DFT results

| Compound | System | Theory | Remark | CBM depth below vacuum [eV] |
|---|---|---|---|---|
| lead chloride | two-dimensional crystal | DFT (PBE) | - | 4.27 |
| ordered WS₁.₅Se₀.₅ | two-dimensional crystal | rSCAN | doubtful | 4.17 |